ordered Cd0.75Zn0.25Te (Pmc21) | DFT (r2SCAN) | hole mass (harmonic mean over directions) 0.271 m_e
Li3VS3Se (R3m) | DFT-PBEsol (remark: doubtful) | hole mass (harmonic mean over directions) 1.798 m_e
In7GaSe8 (Cm) | N12 | hole mass (harmonic mean over directions) 0.151 m_e
KNa2VO4 (I-42m) | DFT-PBEsol (remark: doubtful) | hole mass (harmonic mean over directions) 3.538 m_e
copper(II) tantalate (CuTa2O6) (P-1) | LDA+U (remark: not the ground state; doubtful) | hole mass (harmonic mean over directions) 1.119 m_e
Ge3S2I2 (C2/m) | rVV10 | hole mass (harmonic mean over directions) 0.262 m_e
Mg3S2Te (Cm) | DFT-PBEsol | hole mass (harmonic mean over directions) 0.568 m_e
Ga2Al3PAs4 (Imm2) | mBEEF | hole mass (harmonic mean over directions) 0.238 m_e
WTe3O12 (R-3) | DFT (r2SCAN) | hole mass (harmonic mean over directions) 3.761 m_e | median energy of the optical transitions 6.563 eV | energy of mixing from TeO3 and WO3 in the R-3c structure 1.049 meV/atom
ordered ZnSiP0.5Sb0.5As (C2) | DFT (r2SCAN) | hole mass (harmonic mean over directions) 0.187 m_e
In3P2As (Pmn21) | DFT (r2SCAN) | hole mass (harmonic mean over directions) 0.128 m_e
ordered AgBTe0.25S0.25Se1.5 (P1) | DFT (LDA) (remark: doubtful) | hole mass (harmonic mean over directions) 0.330 m_e
At2Br (C2), two-dimensional structure, 3-layer stack | rVV10 | hole mass (harmonic mean over directions) 0.891 m_e
As2OSe2 (C2/m) | rev-vdW-DF2 (remark: doubtful) | hole mass (harmonic mean over directions) 0.631 m_e
Lu5Sc3C6 (P1) | DFT (r2SCAN) | hole mass (harmonic mean over directions) 0.205 m_e | shear modulus (Hill average) 50.74 GPa | Young's modulus (Hill average) 131.1 GPa | energy of mixing from Sc4C3 and Lu4C3 in the I-43d structure 10.99 meV/atom | Poisson's ratio (Hill average) 0.292 | longitudinal speed of sound in a polycrystal 4.465 km/s
ordered Mg0.4Zn0.6Se0.4Te0.6 (R3m) | r2SCAN+D3(BJ)-ATM | hole mass (harmonic mean over directions) 0.344 m_e
PtTeCl2 (P-1) | r2SCAN+rVV10 (remark: doubtful) | hole mass (harmonic mean over directions) 1.288 m_e
Cs2SrSn2S4 (C2/m) | HLE16 | hole mass (harmonic mean over directions) 1.224 m_e
LuInI6 (C2), two-dimensional structure, 2-layer stack | HSE06+D3 (remark: doubtful) | hole mass (harmonic mean over directions) 0.709 m_e
ordered HgSe0.75S0.25 (Pm) | DFT (LDA) | hole mass (harmonic mean over directions) 0.677 m_e
Al5As2P2Sb (Imm2) | DFT (r2SCAN) | hole mass (harmonic mean over directions) 0.352 m_e | shear modulus (Hill average) 44.71 GPa | Young's modulus (Hill average) 112.3 GPa | energy of mixing from Al5As4Sb and Al5P4Sb in the Imm2 structure 2.961 meV/atom | Poisson's ratio (Hill average) 0.255 | Vickers hardness (empirical estimate) 6.751 GPa
SrPb4S5 (Immm) | DFT (r2SCAN) | hole mass (harmonic mean over directions) 0.233 m_e
Sn3Se2S4 (P-1), two-dimensional structure, 2-layer stack | DFT (LDA) (remark: doubtful) | hole mass (harmonic mean over directions) 0.457 m_e
Na2AgAuPb2Se4 (P-1) | DFT (r2SCAN) | hole mass (harmonic mean over directions) 0.528 m_e | energy of mixing from NaAuPbSe2 and NaAgPbSe2 in the P2/c structure -2.706 meV/atom
CaHgI2 (R-3m) | DFT (r2SCAN) (remark: doubtful: it relaxed to a cell whose proportions differ from the given one's by over 8%) | hole mass (harmonic mean over directions) 2.582 m_e
ordered Ba0.75Ca0.25Te0.75Se0.25 (Amm2) | DFT-PBEsol | hole mass (harmonic mean over directions) 0.361 m_e | energy of mixing from Ba3CaSe4 and Ba3CaTe4 in the Cmmm structure 21.35 meV/atom
ordered Sc0.25In0.25Al0.5N (C2/m) | hybrid DFT (HSE06) (remark: doubtful) | hole mass (harmonic mean over directions) 0.706 m_e
ordered CuI0.25Cl0.75 (P-43m) | DFT (LDA) | hole mass (harmonic mean over directions) 0.692 m_e | shear modulus (Hill average) 11.09 GPa | Young's modulus (Hill average) 31.43 GPa | highest zone-centre vibration of the computed cell 257.4 cm⁻¹ | energy of mixing from CuI and CuCl in the F-43m structure 18.70 meV/atom | Poisson's ratio (Hill average) 0.417
SiBiTe3 (P-31m), two-dimensional structure, layer number N = 1 | r2SCAN+rVV10 | hole mass (harmonic mean over directions) 0.782 m_e
ReO3-type scandium fluoride | GLLB-SC (remark: doubtful) | hole mass (harmonic mean over directions) 3.821 m_e
GeBi2S4 (R-3m), two-dimensional structure, 2-layer stack | r2SCAN+rVV10 (remark: doubtful) | hole mass (harmonic mean over directions) 0.965 m_e
CsIBrF (I4/mmm) | mTASK (remark: doubtful) | hole mass (harmonic mean over directions) 2.081 m_e